{"compound": "the gas-phase dissociative ionization e⁻ + FeCl2(CO)3 → FeCl(CO)3⁺ + Cl + 2 e⁻", "method": "PBE0-D3(BJ)//ωB97X-D3(BJ)", "remark": "not checked against measurements; a ground state's spin is unsure", "0 K thermochemical threshold energy [eV]": 10.45}